First-principles data

The band of the Si-O stretch of O bonded to Hf and Si (mixed with the Hf-O stretch of O bonded to Hf and Si; motion of the slab's own bonds; one mode per cell) at the reacting site after the step O-HfCl3* + glycol → O-HfCl2(OCH2CH2OH)* + HCl (earlier: HfCl4 binds at O-H and loses Cl as HCl) on Q³ α-cristobalite SiO<sub>2</sub>(101) surface (4.9 SiOH nm⁻²) (1.6 nm² per periodic cell) was studied in r2SCAN+rVV10 (remark: such values missed their lab check in r2SCAN+rVV10; the product may have lower forms), where its harmonic frequency equals 1029 1/cm. the gas-phase protolysis RuCp2 + HBr → RuCpBr + CpH was studied in ωB97M-V//ωB97X-D3(BJ) (remark: this method missed its lab check on activation energies; the saddle lies below the separated products), where its H(TS) − H(separated reactants) at 298 K on the singlet (S = 0) surface equals 135.0 kJ mol⁻¹. Within r2SCAN on HSE06 geometries, Se incorporated on the As sublattice paired with interstitial H in GaAs (gallium monoarsenide) (charge +1, spin 1/2, about C3v symmetry, nucleus: As with 4 Ga at 2.44 to 2.45 Å, 8.56 Å from the atom with the most spin, mean of 3 alike) (remark: this charge is never the stable one) is found to have an arsenic-75 quadrupolar coupling constant C<sub>Q</sub> of -6.54 MHz and a local spin population from Voronoi analysis of 0.013 electrons. Within harmonic transition-state theory on optB88-vdW//rev-vdW-DF2, the reaction SiH4* → SiH3* + H* on Mo(110) precovered with 1.7 acac per nm² (1.75 nm² cell, acac: acetylacetonate) (remark: the same calculation in rev-vdW-DF2 missed its lab check on clean surfaces' barriers; the layer rearranges into a higher form than its reference, and a lower one may exist; an adsorbed state may be short-lived; it may split as it lands; the search may have missed a lower arrangement of the layer; no saddle, as the path falls straight to the products) is found to have a decadic logarithm of the forward rate coefficient in s⁻¹ at 200 °C of 13.0, a decadic logarithm of the forward rate coefficient in s⁻¹ at 300 °C of 13.1 and a decadic logarithm of the forward rate coefficient in s⁻¹ at 400 °C of 13.1.